DFT results

Ta$_{10}$VMo (C2/m, no. 12) / DFT-HSE06 / E$_{form}$: -0.03 eV per atom
InGaSb$_2$ (R3m, no. 160) / MS-PBEl / E$_{form}$: -0.11 eV per atom